Calculated properties

Crystal, Case, Theory, Remark, "log10 of the unimolecular rate constant in s⁻¹ at 25 °C, adsorbed state to transition state", "log10 of the unimolecular rate constant in s⁻¹ at 250 °C, adsorbed state to transition state", "log10 of the unimolecular rate constant in s⁻¹ at 600 °C, adsorbed state to transition state"
α-cristobalite SiO2(101) with 4.9 F atoms per nm², "etch step (*O)3SiF + F(g) → (*O)2SiF2 + *O• (F• breaking the Si-O back bond, from the Si side), surface unit cell of 1.63 nm²", transition-state theory on r2SCAN+rVV10, this method missed its lab check on barriers; a barrierless path may exist; semilocal DFT tends to lower or remove radicals' barriers, 11.3, 11.7, 11.9